{"formula": "K3Cr2P3S12", "sg": "P2_1/c, #14", "xc": "r²SCAN", "remark": "in its own antiferromagnetic order", "net magnetic moment μ [μB/atom]": 0.0}